First-principles data

When CrNiPd2 (space group P4/mmm) is calculated with r2SCAN, the quadrupole coupling size (Ni) is 9.46 MHz, the highest NQR line (Ni) is 4.96 MHz, the field gradient Vzz (Pd) is 4.58 ×10²¹ V/m², the field gradient's asymmetry (Pd) is 0.96, the quadrupole coupling size (Pd) is 73.2 MHz and the highest NQR line (Pd) is 19.5 MHz.

We ran r2SCAN on intermetallic Ba$_{2}$Zn$_{15}$In$_{2}$ (space group #166) and found that its quadrupole coupling size (In) is 108 MHz and its highest NQR line (In) is 18.0 MHz.

When BaSrSeS (space group R3m) is calculated with r2SCAN+rVV10, the quadrupole coupling size (Sr) is 7.30 MHz, the highest NQR line (Sr) is 1.22 MHz, the field gradient Vzz (Se) is 0.77 ×10²¹ V/m², the field gradient's asymmetry (Se) is 0.00, the field gradient Vzz (S) is -0.50 ×10²¹ V/m² and the field gradient's asymmetry (S) is 0.00.

When intermetallic Ba$_{2}$ZnIn$_{3}$Ga$_{4}$ (space group #115) is calculated with r2SCAN, the quadrupole coupling size (Zn) is 9.58 MHz and the highest NQR line (Zn) is 2.87 MHz.